Calculated properties

crystal  symmetry  method  result
rhombohedral Hg2CsI5  R32  r2SCAN+rVV10  ΔHf -0.69 eV/atom
tetragonal AuCs3Se  P4/nmm  r2SCAN+rVV10  atomic volume 43.9 Å³/atom
hexagonal Mg3LaN3  P6_3/m  r2SCAN  atomic volume 15.7 Å³/atom
Na3Pu2F12  P1  r2SCAN  theoretical density 5.88 g/cm^3; energy relative to competing phases 41 meV/atom; cohesive energy Ec 4.61 eV/atom
cubic PbRhZrLi  F-43m  r2SCAN  ΔHf -0.61 eV/atom
monoclinic OsPb2CaO6  P2_1/c  HSE06  Eg (HSE06) 0.27 eV
tetragonal NiMgBN  P4/nmm  PBE  theoretical density 4.39 g/cm^3; energy relative to competing phases 104 meV/atom; cohesive energy Ec 5.07 eV/atom; Fermi-level density of states 0.14 per eV per atom
tetragonal NiMn2Sr2Sb4  P4mm  PBE  maximum magnetic moment on an individual atom 3.67 μB; magnetic polarization J 0.00 T; magnitude of the spin polarization at the Fermi level 0.0 %; energy by which FM order is favored over the best competing order -242 meV per magnetic atom
trigonal InScTe2  P-3m1  r2SCAN+rVV10  shear modulus μ 20 GPa; tensile modulus 52 GPa
orthorhombic ordered PdI2.5Br0.5  Fdd2  r2SCAN+rVV10  ΔHf -0.22 eV/atom
cubic HeFe2F6  Fm-3m  r2SCAN+U fit to orders, mean field  mean-field Néel temperature T_N from energy mapping 653 K
Nb2O3I4  P21/m  r2SCAN+rVV10  theoretical density 5.33 g/cm^3; energy relative to competing phases 20 meV/atom; cohesive energy Ec 4.74 eV/atom